Formula & System & Method & Remark & Optical permittivity normal to (001) \\
\hline
bulk tetragonal (P4mm) BaTiO3 & at -1% biaxial strain in its (001) plane & PBEsol on r2SCAN+rVV10 geometries & not checked against measurements & 5.45 \\
bulk polar (Pca21) Hf0.5Zr0.5O2 & ordered alloy, at -1% biaxial strain in its (001) plane & PBEsol on r2SCAN+rVV10 geometries & not checked against measurements & 5.23 \\